compound  symmetry  functional  result
SnZnRbCs  #11  r2SCAN with spin–orbit coupling  valence-band spin splitting Δv 0.00 meV; valence-band spin-splitting constant 0.00 eV Å; SOC-induced conduction-band spin splitting 0.00 meV; spin-splitting parameter α of the conduction band 0.00 eV Å
AuPd2Se3  #164  r²SCAN  avg. Bader vol. (Pd) 16.3 Å3; avg. Bader vol. (Au) 22.2 Å3; avg. Bader vol. (Se) 21.7 Å3
AsN4S4F5  #11  r2SCAN+rVV10  average electron effective mass 2.20 m0
MnLaCsCl6  #149  r2SCAN+U+rVV10  net magnetic moment μ 0.56 Bohr magnetons per atom
ZrGa3  Pm-3m  r²SCAN  density of states at the Fermi energy 0.36 per eV per atom
BiAc2HO  #119  r²SCAN  minimum Ac–H interatomic distance 2.53 Å; minimum Ac–O interatomic distance 2.53 Å; minimum Ac–Bi interatomic distance 3.62 Å
BaNiC2O6  #148  r2SCAN+U  magnitude of the Ni quadrupole coupling constant 1.66 MHz; highest-frequency Ni NQR line 0.834 MHz; carbon electric field gradient (Vzz) 2.98 ×10²¹ V/m²; EFG asymmetry parameter η at the C site 0.00; oxygen electric field gradient (Vzz) -12.8 ×10²¹ V/m²; EFG asymmetry parameter η at the O site 0.96
NpCs4Br7  #12  r2SCAN+rVV10  net magnetic moment μ 0.33 Bohr magnetons per atom
bixbyite indium sesquioxide  -  r²SCAN  oxygen electric field gradient (Vzz) -2.38 ×10²¹ V/m²; EFG asymmetry parameter η at the O site 0.32; magnitude of the O quadrupole coupling constant 1.47 MHz; highest-frequency O NQR line 0.433 MHz
Nb2Se3  #12  r2SCAN+rVV10  interband ε2 at 0.5 eV 22; interband ε2 at 0.75 eV 30; interband ε2 at 1 eV 14; interband ε2 at 1.25 eV 8.1; interband ε2 at 1.5 eV 12; interband ε2 at 2 eV 12
ScY2P2  #127  r²SCAN  volume 21.2 Å^3/atom
Al11MnCa  #12  r²SCAN  avg. Bader vol. (Ca) 13.9 Å3; avg. Bader vol. (Mn) 19.3 Å3; avg. Bader vol. (Al) 17.0 Å3